Formula & Symmetry & System & Functional & Remark & Workfunction [eV] \\
\hline
SnHgCa & - & (10$\bar{1}$0)-oriented slab, about 8 Å thick, with gold in place of the outermost mercury & DFT-r2SCAN & doubtful & 4.48 \\
Ni$_{3}$Si$_{4}$ (001) & C2/m & 4.5 Å thick film & DFT-PBEsol & - & 4.64 \\
Mn$_{4}$GeS$_{8}$ & - & (001)-oriented slab, thickness: approx. 14 Å, indexing: ordered cell & DFT-PBEsol & - & 4.97 \\
Nb$_{2}$ScSi$_{2}$ (100) & P4/mbm & 13.7 Å thick film & HISS & - & 3.83 \\
NbMoSi & Pnma & (001) surface, 12.0 Å film & SCAN+rVV10 & - & 4.57 \\
Mg2LaAs2 & - & (10-11) film, about 10 Å thick (on the ordered crystal's own axes) & vdW-DF & - & 4.14 \\
quaternary Heusler CoFeCrGe (110) & F$\bar{4}$3m & 4.0 Å thick film & DFT-r2SCAN & doubtful & 4.43 \\
B2 CuGd (110) & - & 7.3 Å thick film & DFT-HSE06 & - & 3.16 \\
Ga$_{5}$Co$_{2}$Sr (100) & Immm & 5.9 Å thick film & HSE12 & - & 3.78 \\
SnIn$_{2}$Ti$_{5}$ (100) & I4/mmm & 6.2 Å thick film & DFT (LDA) & - & 4.28 \\
Zr$_{2}$ScN$_{3}$ & - & (10$\bar{1}$0)-oriented slab, ~11 Å thick ({211} of the parent cubic lattice), outermost N replaced by O & DFT-PBEsol & - & 3.69 \\
MoZrSi (001) & Pnma & 12.3 Å thick film & HSE03 & - & 4.13 \\